Calculated properties

Crystal & Symmetry & Case & Theory & Result \\
\hline
Al$_2$WSiON$_4$ & No. 156 & - & Boltzmann equation in r2SCAN+rVV10 & relative coherence contribution to the lattice thermal conductivity at 300 K (BTE, r2SCAN) 0.06 %; maximum-to-minimum directional phonon thermal conductivity ratio at 300 K from vdW-corrected r²SCAN 41.1; minimum over directions of the lattice thermal conductivity κ$_l$ at 300 K from r2SCAN Boltzmann transport 4.35 W/(m·K); mean fractional phonon linewidth ⟨Γ/ω⟩ at T = 300 K from vdW-corrected r²SCAN 0.2 %; isotropic average of the lattice thermal conductivity tensor at 300 K (Boltzmann transport, r2SCAN meta-GGA) 120.67 W/(m·K) \\
cesium rubidium oxide (Cs$_2$RbO) & No. 164 & - & r2SCAN, from the optical spectrum & Drude plasma frequency 2.05 eV \\
HgZn3Sb8 & P21 & temperature: 600, bands: hse06, carriers: electrons, doping: 19 & strained cells' stresses (r2SCAN+rVV10) & longitudinal elastic constant c$_l$ (input to AMSET) 75 GPa \\
Ti$_5$ON$_4$ & No. 12 & - & DFT-r2SCAN & shear elastic modulus 173 GPa; elastic modulus (E) 429 GPa \\
barium gallium nitride (Ba$_3$GaN$_3$) & No. 14 & - & DFT-r2SCAN & E$_f$ -0.64 eV atom⁻¹ \\
SiS & Cmc21 & - & AMSET without the carriers' screening of phonons (r2SCAN's bands fitted to HSE06's, with spin-orbit coupling) & p-type carrier mobility at 900 K computed with AMSET 18 cm² V⁻¹ s⁻¹; peak thermoelectric power factor (PF) for holes calculated with AMSET at 900 K 11.1 μW/(cm K²); AMSET thermopower at 900 K for 10¹⁹ cm⁻³ hole doping 407 uV/K; maximum p-type thermoelectric figure of merit at 900 K (assumed κ$_L$) 0.70; hole drift mobility along the second-best axis at T = 900 K from AMSET 8 cm² V⁻¹ s⁻¹; hole POP scattering rate at 900 K (undoped crystal) 171.0 per ps \\
C1b MnPtSb & - & - & DFT-r2SCAN & transparency bandwidth above the lowest plasmon energy 0.00 eV; width of the hyperbolic energy window 0.00 eV; chroma √(a*² + b*²) 10; CIELAB lightness 64; CIELAB red–green component -5; b* (yellowness/blueness) -8 \\
beta-Hf$_2$O(PO$_4$)$_2$ & - & - & DFT-HSE06 & calculated min. direct gap 6.89 eV; calculated band gap with SOC 6.71 eV \\
bismuth rhodium selenide (BiRhSe) & No. 198 & temperature: 300 & r2SCAN+rVV10 & lattice thermal conductivity along the most conductive direction at 300 K (BTE, r2SCAN) 12.07 W/(m·K); average lattice thermal conductivity κ$_L$ at 300 K without isotope scattering (Boltzmann transport equation, r2SCAN) 12.27 W/(m·K); four-phonon scattering rate of heat-carrying phonons normalized to their total rate at 300 K (Boltzmann equation, r2SCAN functional) 3.2 %; phonon mean free path at which the normalized cumulative κ$_L$ reaches 0.5 (BTE with r2SCAN, T = 300 K) 123.6 nm; aa component of the lattice thermal conductivity tensor at 300 K (BTE with r2SCAN force constants) 12.07 W/(m·K); κ$_{lat}$,b (300 K, BTE, r2SCAN) 12.07 W/(m·K) \\
sodium barium nitride (Na$_3$Ba$_2$N) & No. 164 & - & DFT-r2SCAN & width of the hyperbolic energy window 0.00 eV; chroma √(a*² + b*²) 31; CIELAB lightness 66; CIELAB red–green component 24; b* (yellowness/blueness) 19; minimum ħω_p over polarizations 1.49 eV \\
Sc$_4$B$_4$CO & No. 160 & - & DFT-r2SCAN & intrinsic resistivity at 300 K 27.3 micro-ohm cm \\
stishovite (SiO2) & P42/mnm & carriers: electrons & PBEsol, with HSE06's band energies & acoustic-mode share of the resistance to electron transport, to the nearest 5 percent 25 %; n-type density-of-states effective mass from HSE06 bands 0.44 m_e \\